With r²SCAN, we obtain for the tetragonal Ti4CoCu3(100) surface (space group I4mm, #107) (t_film = 6.4 Å) a ⟨dNN⟩ of 2.447 Å, a vertical distance between the film's topmost and bottommost nuclei of 4.335 Å and a minimum interatomic distance of 2.280 Å.
With PBEsol, we obtain for the trigonal RuNi3Cu2(11-20) surface (space group P3m1, #156) (t_film = 7.6 Å) a ⟨dNN⟩ of 2.397 Å, a vertical distance between the film's topmost and bottommost nuclei of 6.276 Å and a minimum interatomic distance of 2.325 Å.
Calculations on an ultrathin sheet of monoclinic Hf3TaS2Se6 (space group P2/m, #10) (1 monolayer) with r²SCAN+D3(BJ) yield a ⟨dNN⟩ of 2.583 Å, a thickness t measured between outermost atomic centres of 3.279 Å, a length of lattice vector a of 3.653 Å and a b-axis lattice constant of 12.68 Å.
With r²SCAN, we obtain for the hexagonal CaScB4(11-20) surface (space group P6/mmm, #191) (t_film = 6.3 Å) a ⟨dNN⟩ of 1.941 Å, a vertical distance between the film's topmost and bottommost nuclei of 5.415 Å and a minimum interatomic distance of 1.562 Å.
Calculations on the tetragonal CsKS(100) surface (space group P4/nmm, #129) (t_film = 12.6 Å) with HSE06 yield a ⟨dNN⟩ of 3.170 Å, a vertical distance between the film's topmost and bottommost nuclei of 11.22 Å and a minimum interatomic distance of 2.978 Å.
Calculations on the monoclinic NiWO4(001) surface (space group P21/c, #14) (t_film = 7.5 Å) with r²SCAN yield a ⟨dNN⟩ of 1.860 Å, a vertical distance between the film's topmost and bottommost nuclei of 6.691 Å and a minimum interatomic distance of 1.778 Å.
Calculations on the (10-10) surface of Zn3S2Te (space group P63mc) (6.8 Å film) with HSE06 yield a ⟨dNN⟩ of 2.310 Å, a vertical distance between the film's topmost and bottommost nuclei of 6.259 Å and a minimum interatomic distance of 2.149 Å.
With r²SCAN, we obtain for the orthorhombic RbSb(100) surface (space group P212121, #19) (t_film = 10.8 Å) a ⟨dNN⟩ of 3.235 Å, a vertical distance between the film's topmost and bottommost nuclei of 9.590 Å and a minimum interatomic distance of 2.738 Å.
Calculations on the hexagonal TaWCo4(10-10) surface (space group P63mc, #186) (t_film = 12.1 Å) with r²SCAN yield a ⟨dNN⟩ of 2.409 Å, a vertical distance between the film's topmost and bottommost nuclei of 10.92 Å and a minimum interatomic distance of 2.209 Å.
With HSE06, we obtain for the rhombohedral ordered Cd0.2Zn0.8Se0.2Te0.8(11-20) surface (space group R3m, #160) (t_film = 8.6 Å) a ⟨dNN⟩ of 2.577 Å, a vertical distance between the film's topmost and bottommost nuclei of 7.582 Å and a minimum interatomic distance of 2.401 Å.
With HSE06, we obtain for the orthorhombic CoTeO3(001) surface (space group Pnma, #62) (t_film = 5.3 Å) (remark: not the ground state) a ⟨dNN⟩ of 1.890 Å, a vertical distance between the film's topmost and bottommost nuclei of 4.444 Å and a minimum interatomic distance of 1.872 Å.
Calculations on a (110) slab of Ti2FeIn (thickness t ≈ 8 Å (ordered-cell indices), Al substitution at the outermost In sites) with PBEsol yield a ⟨dNN⟩ of 2.509 Å, a thickness t measured between outermost atomic centres of 6.097 Å and a substituent–host NN distance in the slab of 2.819 Å.
With HSE06+D3, we obtain for a sheet of In5Ga3Te2Se6 (space group Cm) (1 layer) a ⟨dNN⟩ of 2.569 Å, a thickness t measured between outermost atomic centres of 5.495 Å, a length of lattice vector a of 4.004 Å and a b-axis lattice constant of 13.83 Å.
With r²SCAN+rVV10, we obtain for an ultrathin sheet of monoclinic CoTeBr (space group C2/m, #12) (number of layers: 3) a ⟨dNN⟩ of 2.496 Å, a thickness t measured between outermost atomic centres of 14.86 Å and an average layer spacing d_avg of 6.037 Å.
Calculations on the K2NiF4-type Ba2ZrO4(100) surface (t_film = 6.3 Å) with HSE06 yield a ⟨dNN⟩ of 2.228 Å, a vertical distance between the film's topmost and bottommost nuclei of 4.266 Å and a minimum interatomic distance of 2.002 Å.
Calculations on the tetragonal Rb2PBr5(100) surface (space group I4mm, #107) (t_film = 19.3 Å) with r²SCAN yield a ⟨dNN⟩ of 2.737 Å, a vertical distance between the film's topmost and bottommost nuclei of 19.27 Å and a minimum interatomic distance of 2.239 Å.
Calculations on a (010) film of Nb3Pd (about 9 Å thick ({110} on the underlying cubic axes), with Zr for the outermost Nb) with PBEsol yield a ⟨dNN⟩ of 2.749 Å, a thickness t measured between outermost atomic centres of 7.082 Å and a substituent–host NN distance in the slab of 2.688 Å.
With r²SCAN, we obtain for the rhombohedral ScIr2Ga4(0001) surface (space group R-3m, #166) (t_film = 20.7 Å) a ⟨dNN⟩ of 2.566 Å, a vertical distance between the film's topmost and bottommost nuclei of 19.27 Å and a minimum interatomic distance of 2.497 Å.
Calculations on the (11-20) surface of CaNiO3 (space group R-3c) (8.0 Å film) with r²SCAN yield a ⟨dNN⟩ of 1.914 Å, a vertical distance between the film's topmost and bottommost nuclei of 7.229 Å and a minimum interatomic distance of 1.755 Å.
With r²SCAN, we obtain for the tetragonal Y3Ag2In(101) surface (space group P4/mmm, #123) (t_film = 6.8 Å) a ⟨dNN⟩ of 3.028 Å, a vertical distance between the film's topmost and bottommost nuclei of 5.382 Å and a minimum interatomic distance of 2.964 Å.
With r²SCAN, we obtain for the (110) surface of Ti2MoCu (space group P4/mmm) (8.9 Å film) a ⟨dNN⟩ of 2.593 Å, a vertical distance between the film's topmost and bottommost nuclei of 6.602 Å and a minimum interatomic distance of 2.578 Å.
With PBEsol, we obtain for the monoclinic NiV2S4(001) surface (space group C2/m, #12) (t_film = 15.6 Å) a ⟨dNN⟩ of 2.213 Å, a vertical distance between the film's topmost and bottommost nuclei of 14.91 Å and a minimum interatomic distance of 2.107 Å.
Calculations on the monoclinic Mg2CdTe3(010) surface (space group Cc, #9) (t_film = 6.8 Å) with HSE06 yield a ⟨dNN⟩ of 2.750 Å, a vertical distance between the film's topmost and bottommost nuclei of 4.876 Å and a minimum interatomic distance of 2.727 Å.
Calculations on the orthorhombic Mn3Ga2Al(010) surface (space group Cmmm, #65) (t_film = 11.4 Å) with r²SCAN yield a ⟨dNN⟩ of 2.650 Å, a vertical distance between the film's topmost and bottommost nuclei of 9.776 Å and a minimum interatomic distance of 2.625 Å.